Computed values

H$_{3}$O⁺-assisted hydrolysis of Ga(OH)$_{2}$(H$_{2}$O)–AsH$_{2}$ (a cluster mimicking GaAs) at the Ga–As bond in water, hydrolysis in 1 M etchant with 2 extra explicit solvent waters / r²SCAN-D4/SMD//B3LYP-D4 (remark: this method missed its lab check; includes the metal's uptake of water; the metal may hold too few waters) / ΔG(intermediate) vs. separated reactants (bond intact, no new ligand on the metal except H2O, 25 °C): 0.7 kJ/mol / ΔG$_{PC}$ relative to isolated reactants (T = 25 °C): -5.5 kJ/mol
wet-chemical scission of the yttrium silicate model compound Y(OH)$_{2}$(H$_{2}$O)–OSi(OH)$_{3}$ at its Y–O linkage by HF combined with H$_{3}$O⁺ in aqueous medium, via initial addition of the incoming ligand to the metal, 1 M etchant as a preformed complex, 3 added explicit waters / PBE0-D3(BJ)/SMD//B3LYP-D4 (remark: this method missed its lab check; includes the metal's uptake of water; the metal may hold too few waters; forms with a further bridge, which can be much lower, were left out) / ΔG(INT) relative to isolated reactants (bond unbroken, new metal-bound group other than H₂O, T = 25 °C): -156.1 kJ/mol / Gibbs free energy of TS2 (Y–O bond cleavage) relative to the separated reactants at 25 °C: -112.8 kJ/mol
the aqueous oxidation of the Si-Sn bond of SiH2(OH)-SnH3 (a cluster model of SiGeSn) by HO2⁻, 3 further explicit waters, etchant at 1 mol/L, multistep oxidation / PBE0-D3(BJ)/SMD//B3LYP-D4 (remark: this method missed its lab check) / Gibbs energy of the addition intermediate at 25 °C measured from the isolated reactants: -13.4 kJ/mol / free energy of the second transition state (formation of the Sn-O bond, cleavage of the Si-Sn and O-O bonds and hydrogen transfer) with respect to the isolated reactants at 25 °C: 2.8 kJ/mol
cleavage of the Si–O bond by H$_{3}$PO$_{4}$ in water for the Si(OH)$_{2}$F-OSiH$_{3}$ cluster model of SiO$_{2}$, 1 M etchant, 3 more waters treated explicitly, associative channel / ωB97M-V/C-PCM//B3LYP-D4 (remark: this method missed its lab check) / Gibbs energy of the addition intermediate at 25 °C measured from the isolated reactants: 22.9 kJ/mol